{"compound": "reaction Al(CH3)(Cp)* → Al(CH3)* + (Cp)* on Al/Rh-terminated RhAl(110)", "method": "harmonic transition-state theory on RPBE//rev-vdW-DF2", "log10 of the forward rate constant in s⁻¹ (200 °C)": 11.4, "log10 of the forward rate constant in s⁻¹ (300 °C)": 11.7, "log10 of the forward rate constant in s⁻¹ (400 °C)": 12.0, "log10 of the backward rate constant in s⁻¹ (300 °C, per site at unit coverages)": 8.6}
{"compound": "reaction Rh(cod)(Cp)* + O* → Rh(Cp)* + cyclo[CH(O)CH2CH2CHCHCH2CH2CH]* on Rh(111)", "system": "cod: 1,5-cyclooctadiene", "method": "harmonic transition-state theory on rev-vdW-DF2", "remark": "this method missed its lab check on barriers; the path may rise further; only an estimate, as no saddle converged", "log10 of the forward rate constant in s⁻¹ (200 °C, per site at unit coverages)": 0.8, "log10 of the forward rate constant in s⁻¹ (300 °C, per site at unit coverages)": 2.8, "log10 of the forward rate constant in s⁻¹ (400 °C, per site at unit coverages)": 4.2, "log10 of the backward rate constant in s⁻¹ (300 °C, per site at unit coverages)": -2.2}
{"compound": "the reaction CuO(acac)* → Cu(acac)* + O* on Cu(111)", "system": "acac: acetylacetonate", "method": "harmonic transition-state theory on optB88-vdW//rev-vdW-DF2", "remark": "the same calculation in rev-vdW-DF2 missed its lab check on barriers; the saddle has no imaginary mode on a rigid slab", "log10 of the forward rate constant in s⁻¹ (200 °C)": 8.5, "log10 of the forward rate constant in s⁻¹ (300 °C)": 9.3, "log10 of the forward rate constant in s⁻¹ (400 °C)": 9.9, "log10 of the backward rate constant in s⁻¹ (300 °C, per site at unit coverages)": 10.9}
{"compound": "SiCl2I2* → SiClI2* + Cl* on Ni/Si-terminated NiSi(111)", "method": "harmonic transition-state theory on rev-vdW-DF2", "remark": "this method missed its lab check on barriers; a lower path, on which other bonds change too, may exist; only an estimate, as no saddle converged", "log10 of the forward rate constant in s⁻¹ (200 °C)": 7.5, "log10 of the forward rate constant in s⁻¹ (300 °C)": 8.3, "log10 of the forward rate constant in s⁻¹ (400 °C)": 8.9, "log10 of the backward rate constant in s⁻¹ (300 °C, per site at unit coverages)": -7.0, "log10 of the reaction probability per collision from the gas (300 °C)": -3.4}
{"compound": "the reaction Ta(N(CH3)2)2(NH3)* → Ta(HN(CH3)2)(N(CH3)2)(NH2)* on N-terminated ε-TaN(10-11)", "method": "harmonic transition-state theory on optB88-vdW//rev-vdW-DF2", "remark": "the same calculation in rev-vdW-DF2 missed its lab check on barriers", "log10 of the forward rate constant in s⁻¹ (200 °C)": 1.2, "log10 of the forward rate constant in s⁻¹ (300 °C)": 3.4, "log10 of the forward rate constant in s⁻¹ (400 °C)": 4.9, "log10 of the backward rate constant in s⁻¹ (300 °C)": 2.9}
{"compound": "CH2CHC(O)CCHC* → CHCHC(O)CCHC* + H* on Mo(110)", "method": "harmonic transition-state theory on rev-vdW-DF2", "remark": "this method missed its lab check on barriers", "log10 of the forward rate constant in s⁻¹ (200 °C)": 8.9, "log10 of the forward rate constant in s⁻¹ (300 °C)": 9.7, "log10 of the forward rate constant in s⁻¹ (400 °C)": 10.2, "log10 of the backward rate constant in s⁻¹ (300 °C, per site at unit coverages)": 3.9}
{"compound": "reaction CH2C(CH)O* + O* → CH2C(C)O* + OH* on the Ru(0001) surface", "method": "harmonic transition-state theory on r²SCAN+rVV10//rev-vdW-DF2", "remark": "the same calculation in rev-vdW-DF2 missed its lab check on barriers", "log10 of the forward rate constant in s⁻¹ (200 °C, per site at unit coverages)": -3.1, "log10 of the forward rate constant in s⁻¹ (300 °C, per site at unit coverages)": -0.2, "log10 of the forward rate constant in s⁻¹ (400 °C, per site at unit coverages)": 1.8, "log10 of the backward rate constant in s⁻¹ (300 °C, per site at unit coverages)": 3.6}
{"compound": "dissociation of adsorbed HCN into adsorbed CN and an adsorbed H atom on Si-terminated PtSi(011) (axes b < a < c)", "method": "harmonic transition-state theory on RPBE//rev-vdW-DF2", "remark": "the saddle is mainly another motion than the bond's breaking", "log10 of the forward rate constant in s⁻¹ (200 °C)": 6.0, "log10 of the forward rate constant in s⁻¹ (300 °C)": 7.5, "log10 of the forward rate constant in s⁻¹ (400 °C)": 8.5, "log10 of the backward rate constant in s⁻¹ (300 °C, per site at unit coverages)": 0.8, "log10 of the reaction probability per collision from the gas (300 °C)": -3.1}
{"compound": "reaction Al(C2H5)2(EtCp)* → Al(C2H5)2* + (EtCp)* on Al/Co-terminated CoAl(110)", "method": "harmonic transition-state theory on optB88-vdW//rev-vdW-DF2", "remark": "the same calculation in rev-vdW-DF2 missed its lab check on barriers", "log10 of the forward rate constant in s⁻¹ (200 °C)": 8.9, "log10 of the forward rate constant in s⁻¹ (300 °C)": 9.9, "log10 of the forward rate constant in s⁻¹ (400 °C)": 10.6, "log10 of the backward rate constant in s⁻¹ (300 °C, per site at unit coverages)": 8.6, "log10 of the reaction probability per collision from the gas (300 °C)": 0.0}
{"compound": "AlClI2* → AlI2* + Cl* on the Al-terminated Al3Ta(110) surface", "method": "harmonic transition-state theory on rev-vdW-DF2", "remark": "this method missed its lab check on barriers; no saddle was found on the path", "log10 of the forward rate constant in s⁻¹ (200 °C)": 9.1, "log10 of the forward rate constant in s⁻¹ (300 °C)": 10.0, "log10 of the forward rate constant in s⁻¹ (400 °C)": 10.6, "log10 of the backward rate constant in s⁻¹ (300 °C, per site at unit coverages)": 13.1, "log10 of the reaction probability per collision from the gas (300 °C)": 0.0}
{"compound": "reaction cyclo[CCHCHCHCH]* → CHCHCHCHC* on Si-terminated TiSi(210) (axes b < c < a)", "method": "harmonic transition-state theory on optB88-vdW//rev-vdW-DF2", "remark": "the same calculation in rev-vdW-DF2 missed its lab check on barriers; a much lower path may exist", "log10 of the forward rate constant in s⁻¹ (200 °C)": -4.0, "log10 of the forward rate constant in s⁻¹ (300 °C)": -1.0, "log10 of the forward rate constant in s⁻¹ (400 °C)": 1.2, "log10 of the backward rate constant in s⁻¹ (300 °C)": 1.2}
{"compound": "reaction hfac* → CF3CCHC(CF3)O* + O* on Al-terminated θ-CuAl2(001)", "system": "hfac: hexafluoroacetylacetonate", "method": "harmonic transition-state theory on rev-vdW-DF2", "remark": "this method missed its lab check on barriers; the surface itself rearranges", "log10 of the forward rate constant in s⁻¹ (200 °C)": 10.9, "log10 of the forward rate constant in s⁻¹ (300 °C)": 11.3, "log10 of the forward rate constant in s⁻¹ (400 °C)": 11.6, "log10 of the backward rate constant in s⁻¹ (300 °C, per site at unit coverages)": -0.2}
{"compound": "CH3C(O)O* → CH2C(O)O* + H* on Ir(111)", "method": "harmonic transition-state theory on optB88-vdW//rev-vdW-DF2", "remark": "the same calculation in rev-vdW-DF2 missed its lab check on barriers", "log10 of the forward rate constant in s⁻¹ (200 °C)": -1.4, "log10 of the forward rate constant in s⁻¹ (300 °C)": 1.0, "log10 of the forward rate constant in s⁻¹ (400 °C)": 2.7, "log10 of the backward rate constant in s⁻¹ (300 °C, per site at unit coverages)": 5.3}
{"compound": "decomposition of adsorbed SiI2CH3 to adsorbed SiICH3 and adsorbed I on the silicon-terminated (10-11) face of hexagonal MoSi2", "method": "harmonic transition-state theory on rev-vdW-DF2", "remark": "this method missed its lab check on barriers; the surface itself rearranges", "log10 of the forward rate constant in s⁻¹ (200 °C)": 11.3, "log10 of the forward rate constant in s⁻¹ (300 °C)": 11.6, "log10 of the forward rate constant in s⁻¹ (400 °C)": 11.8, "log10 of the backward rate constant in s⁻¹ (300 °C, per site at unit coverages)": 4.1}
{"compound": "reaction CO* → C* + O* on Al-terminated γ-TiAl(110)", "method": "harmonic transition-state theory on optB88-vdW//rev-vdW-DF2", "remark": "the same calculation in rev-vdW-DF2 missed its lab check on barriers", "log10 of the forward rate constant in s⁻¹ (200 °C)": 9.9, "log10 of the forward rate constant in s⁻¹ (300 °C)": 10.4, "log10 of the forward rate constant in s⁻¹ (400 °C)": 10.8, "log10 of the backward rate constant in s⁻¹ (300 °C, per site at unit coverages)": -7.8, "log10 of the reaction probability per collision from the gas (300 °C)": 0.0}
{"compound": "SiBrCl* → SiBr* + Cl* on the Si-terminated TaSi2(10-12) surface", "method": "harmonic transition-state theory on RPBE//rev-vdW-DF2", "remark": "the saddle is mainly another motion than the bond's breaking", "log10 of the forward rate constant in s⁻¹ (200 °C)": 9.2, "log10 of the forward rate constant in s⁻¹ (300 °C)": 9.7, "log10 of the forward rate constant in s⁻¹ (400 °C)": 10.1, "log10 of the backward rate constant in s⁻¹ (300 °C, per site at unit coverages)": 5.2}